| Formula | Space group | System | Method | Remark | Result |
|---|---|---|---|---|---|
| o-hafnia | No. 29 | substitutional lanthanum on the hafnium site adjacent to hydrogen in an interstitial position, charge -1, spin 1/2, about C1 symmetry, nucleus: O with 4 Hf at 2.10 to 2.29 Å and 1 H at 2.22 Å, 2.22 Å from the atom with the most spin | r2SCAN on HSE06 geometries | this charge is never the stable one; the electron may be partly the host's own; in a test radical the isotropic part was over 25% off the all-electron value | ¹⁷O isotropic hyperfine coupling constant -35.7 MHz; electron–nuclear dipolar coupling constant T for ¹⁷O (A∥ = A$_{iso}$ + 2T) -7.99 MHz |
| baddeleyite (zirconium dioxide) | - | substitutional calcium on the zirconium site adjacent to substitutional tantalum on the zirconium site, charge -2, spin 1/2, about C1 symmetry, nucleus: O with 1 Ta at 2.03 Å and 2 Zr at 2.08 to 2.14 Å, 2.03 Å from the atom with the most spin | HSE06 | - | ¹⁷O isotropic hyperfine coupling constant 3.93 MHz; electron–nuclear dipolar coupling constant T for ¹⁷O (A∥ = A$_{iso}$ + 2T) -2.87 MHz; e²qQ/h for ¹⁷O -1.69 MHz; η 0.73; atomic spin population (Voronoi partitioning) 0.034 electrons; s contribution to the site's PAW-sphere spin magnetisation -0.001 electrons |
| sapphire (aluminum oxide) | - | substitutional gallium on the aluminum site adjacent to an aluminum vacancy defect, charge -2, spin 1/2, about C1 symmetry, nucleus: O with 3 Al at 1.77 to 1.85 Å, 2.71 Å from the atom with the most spin | PBEsol on HSE06 geometries | - | ¹⁷O isotropic hyperfine coupling constant -3.08 MHz; electron–nuclear dipolar coupling constant T for ¹⁷O (A∥ = A$_{iso}$ + 2T) -5.99 MHz; e²qQ/h for ¹⁷O 3.65 MHz; atomic spin population (Voronoi partitioning) 0.036 electrons |